DFT results

When one impact of a neutral 50 eV Ar atom on β-Si3N4(0001) with 6.0 F and 6.0 NH per nm² (incident along the normal, on a line that passes 0.15 Å from H 0.7 Å above the top and 0.52 Å from N 0.2 Å below the top, slab at 0 K) is calculated with r2SCAN molecular dynamics (remark: one trajectory, not a mean), the peak recoil kinetic energy of any single N atom in the slab is 10.39 eV, the peak recoil kinetic energy of any single H atom in the slab is 5.29 eV and the peak recoil kinetic energy of any single F atom in the slab is 1.81 eV.